Crystal; Case; Method; Remark; Result
interstitial hydrogen in low-density amorphous InGaZnO4 (5.24 g/cm³); 168-atom sample no. 3; DD-PBE0; "a learned potential made the glass; not checked against measurements"; "+1/-1 charge-state transition level measured downward from the CBM (each charge at its preferred site, non-hydride configurations excluded at -1) -0.20 eV; trap depth below EC of the (+1/-1) level, with the energetically preferred site taken for each charge 0.29 eV"
F on O's site in amorphous In-Ga-Zn oxide (In:Ga:Zn = 4:2:3); mean over sites; r²SCAN; "a learned potential made the glass; not checked against measurements; some of its traps are shallow in r2SCAN, and may ionise in a larger cell"; (-/+) transition level below the conduction band -0.95 eV
substitutional Se on the N site (Se_N) in freestanding monolayer h-BN; -; r2SCAN+rVV10 + SOC; "the conduction band edge is a weakly bound state; such values missed their lab check"; "(0/+) donor level below the conduction band 2.71 eV; (-/0) acceptor level below the conduction band 1.22 eV"
interstitial O2 molecule in amorphous In-Ga-Zn oxide (In:Ga:Zn = 10:1:1); at a site beside a void where it rests at charge 0 as a triplet O2 molecule, with O bonded to In at 2.54 Å, and O bonded to Zn at 2.39 Å; HSE06; "a learned potential made the glass; not checked against measurements, and a related check on crystals missed; one site in one model"; "(2-/0) transition level below the conduction band 0.43 eV; (-/0) acceptor level below the conduction band 0.72 eV; (2-/-) double acceptor level below the conduction band 0.14 eV"
N dopant at the O site of amorphous In-Ga-O with cation ratio In:Ga = 2:1; at an O site originally bonded to Ga at 1.90 Å, In at 2.03 Å, In at 2.18 Å; HISS; "a learned potential made the glass; not checked against measurements, and a related check on crystals missed; a single hole may be bound too weakly; one site in one model"; "(0/+) donor level below the conduction band 0.75 eV; (-/0) acceptor level below the conduction band 0.25 eV; (0/+) donor level above the valence band 2.62 eV; (-/0) acceptor level above the valence band 3.12 eV"
interstitial O in amorphous In-Ga-Zn oxide (In:Ga:Zn = 3:1:2); at a site where it rests at charge 0 as a peroxide ion, with O bonded to Zn at 2.16 Å, In at 2.21 Å, In at 2.40 Å, and O bonded to In at 2.12 Å, In at 2.25 Å; r²SCAN; "a learned potential made the glass; not checked against measurements, and a related check on crystals missed; a single hole may be bound too weakly; one site in one model; includes a lasting rearrangement of the glass"; "(-/0) acceptor level below the conduction band 0.76 eV; (2-/-) double acceptor level below the conduction band 0.72 eV; (-/0) acceptor level above the valence band 0.41 eV; (2-/-) double acceptor level above the valence band 0.45 eV"
F on O's site in amorphous In-Ga-Zn oxide (In:Ga:Zn = 1:2:1); at an O site originally bonded to Ga at 1.84 Å, Zn at 1.92 Å, In at 2.10 Å; r²SCAN; "a learned potential made the glass; not checked against measurements; one site in one model; in a larger cell the conduction band may take its electrons"; (-/+) transition level below the conduction band -0.67 eV
nitrogen substituting for oxygen in amorphous indium gallium zinc oxide (In:Ga:Zn = 3:2:1); at an O site originally bonded to Ga at 1.88 Å, Ga at 1.89 Å, In at 2.25 Å, In at 2.29 Å; r²SCAN; "a learned potential made the glass; not checked against measurements, and a related check on crystals missed; a single hole may be bound too weakly; one site in one model"; "(0/+) donor level below the conduction band 0.61 eV; (-/0) acceptor level below the conduction band 0.62 eV; (0/+) donor level above the valence band 0.69 eV; (-/0) acceptor level above the valence band 0.67 eV"
interstitial O in amorphous In-Ga-Zn oxide (In:Ga:Zn = 1:3:6); at a site where it rests at charge 0 as a peroxide ion, with O bonded to Ga at 1.92 Å, Zn at 2.23 Å, and O bonded to Ga at 1.92 Å, Ga at 1.94 Å; HISS; "a learned potential made the glass; not checked against measurements, and a related check on crystals missed; a single hole may be bound too weakly; one site in one model; a lower form of another sort isn't counted"; "(-/0) acceptor level below the conduction band 0.96 eV; (2-/-) double acceptor level below the conduction band 2.30 eV; (-/0) acceptor level above the valence band 2.68 eV; (2-/-) double acceptor level above the valence band 1.34 eV"
interstitial O2 molecule in amorphous In-Ga-Zn oxide (In:Ga:Zn = 3:1:1); mean over sites beside voids; HSE06 (relaxed in HSE06); "a learned potential made the glass; not checked against measurements, and a related check on crystals missed"; "(2-/0) transition level below the conduction band 0.23 eV; (-/0) acceptor level below the conduction band 0.35 eV; (2-/-) double acceptor level below the conduction band 0.10 eV"
N on O's site in amorphous In-Ga-Zn oxide (In:Ga:Zn = 2:1:3); at an O site originally bonded to Ga at 1.87 Å, Zn at 1.97 Å, Zn at 2.02 Å, Zn at 2.20 Å; DD-PBE0; "a learned potential made the glass; not checked against measurements, and a related check on crystals missed; one site in one model"; "(-/+) transition level below the conduction band 1.11 eV; (-/+) transition level above the valence band 1.91 eV"
interstitial O2 molecule in amorphous In-Ga-Zn oxide (In:Ga:Zn = 4:1:1); mean over sites beside voids; DD-PBE0; "a learned potential made the glass; not checked against measurements, and a related check on crystals missed"; "(2-/0) transition level below the conduction band 0.79 eV; (-/0) acceptor level below the conduction band 0.89 eV; (2-/-) double acceptor level below the conduction band 0.68 eV"
nitrogen substituting for oxygen in amorphous indium gallium zinc oxide (In:Ga:Zn = 5:1:6); at an O site originally bonded to Zn at 2.02 Å, Zn at 2.03 Å, In at 2.17 Å, In at 2.19 Å; DD-PBE0; "a learned potential made the glass; not checked against measurements, and a related check on crystals missed; a single hole may be bound too weakly; one site in one model"; "(0/+) donor level below the conduction band 0.69 eV; (-/0) acceptor level below the conduction band 0.67 eV; (0/+) donor level above the valence band 2.16 eV; (-/0) acceptor level above the valence band 2.18 eV"
interstitial H in amorphous In-Ga-Zn oxide (In:Ga:Zn = 1:3:2); mean over sites; HSE06; "a learned potential made the glass; not checked against measurements; the RPA puts such levels lower in energy"; charge transition level ε(+1/-1) below the CBM with the -1 state restricted to the hydride -0.59 eV
Cl on O's site in amorphous In-Ga-Zn oxide (In:Ga:Zn = 2:1:1); at an O site originally bonded to Zn at 1.94 Å, In at 2.12 Å, In at 2.14 Å, In at 2.19 Å; HISS; "a learned potential made the glass; not checked against measurements; one site in one model; includes a lasting rearrangement of the glass"; (-/+) transition level below the conduction band -0.24 eV
an interstitial O2 molecule in amorphous In-Ga-Zn oxide (In:Ga:Zn = 1:1:4); at a site beside a void where it rests at charge 0 as a triplet O2 molecule, with O bonded to no metal, and O bonded to Zn at 2.38 Å; HSE06; "a learned potential made the glass; not checked against measurements, and a related check on crystals missed; one site in one model"; "(2-/0) transition level below the conduction band 0.79 eV; (-/0) acceptor level below the conduction band 0.92 eV; (2-/-) double acceptor level below the conduction band 0.66 eV"